| Formula | Space group | Method | Result |
|---|---|---|---|
| Ba2AuScO6 | Fm-3m | r²SCAN | shortest Au–O bond length 2.01 Å; shortest Sc–O bond length 2.09 Å; shortest Ba–O bond length 2.90 Å |
| MgCoNi14 | Amm2 | r²SCAN | EFG V_zz (Mg) 0.09 ×10²¹ V/m²; asymmetry parameter of the electric field gradient at Mg 0.33; magnitude of the Mg quadrupole coupling constant 0.454 MHz; highest NQR transition frequency for Mg 0.133 MHz; EFG V_zz (Co) -3.27 ×10²¹ V/m²; asymmetry parameter of the electric field gradient at Co 0.41 |